Calculations on an O atom (bonded to 2 In, 1 Ga and 1 Zn; to 2 In and 1 Ga without the defect; 3.68 Å from the defect) at interstitial H (charge -1; as a hydroxyl; nearest metals Ga at 2.3 Å, Zn at 2.4 Å, In at 2.9 Å, Zn at 3.1 Å and In at 3.3 Å) in amorphous In-Ga-Zn oxide (In:Ga:Zn = 2:1:2) with HSE06 on r2SCAN geometries (remark: such values missed their lab check; a learned potential made the glass; the structure isn't a minimum in HSE06; metals trap two of the electrons, and in HSE06 such forms are almost never as stable as charge +1; includes a lasting rearrangement of the glass) yield a ¹⁷O quadrupolar coupling constant C_Q of 3.45 MHz.